Computed values

1. CaNi14FeO16 (Cmmm, No. 65), Vac_Ni× defect, in the nickel-rich limit: r2SCAN+U formation enthalpy 0.96 eV
2. GdTi16Ge15O47N (P1): r2SCAN+U+rVV10 bulk modulus K 56 GPa
3. AuHf30SbC15TeBr28 (Cm, No. 8), (001) surface plane: the study of adsorption in HSE06 (starting from r2SCAN's structures) ΔE_H* (HSE06) -0.57 eV, ΔE_ads(OH) at the HSE06 level 0.15 eV, ΔE_ads(H) − ΔE_ads(OH) (HSE06) -0.71 eV
4. Hf12Co15Al32 (P4/mmm), neutral Co vacancy, Co-rich: DFT (r2SCAN) formation enthalpy 0.55 eV
5. LiYGeS3 (P2_1/m, No. 11): r2SCAN+rVV10 enthalpy of formation -1.44 eV atom⁻¹
6. IrPt4Cu9Ga2 (Cmmm, No. 65): r2SCAN+rVV10 magnetization M 0.00 μB/atom
7. B4AsP3 (Pmn21): DFT (r2SCAN) bulk modulus K 163 GPa
8. Gd3HfO5N (Cmc2_1, No. 36): DFT (r2SCAN) volumetric mass density 8.55 g/cm^3, energy relative to competing phases 68 meV atom⁻¹, cohesion energy 7.09 eV atom⁻¹